Computed values

Compound; Space group; System; Method; Result
triclinic Al₄As₄CdO₄Zn₃; P1; -; DFT-PBEsol; calculated band gap 0.48 eV
stannite CdCu₂Se₄Sn; -; +3% strain applied along the [001] axis; r2SCAN+D3(BJ)+SOC; "total energy per atom referenced to zero strain 2.518 meV per atom; uniaxial tensile stress (negative in compression) 1.160 GPa"
monoclinic Cd₃HgTe₆Zn₂; Cm; (100) biaxial strain, ε = +2%; Stillinger-Weber (force field); "total energy per atom referenced to zero strain 4.943 meV per atom; direction-averaged in-plane stress σip (positive for tension) 1.227 GPa"
MoTeS4; P2/m; +1% biaxial strain in the (100) plane; DFT (LDA); "density of states N(E) averaged over approximately EF ± 0.2 eV 0.726 states/eV per atom; spin polarization near the Fermi level -1.19 %; largest on-site spin moment 0.732 Bohr magnetons"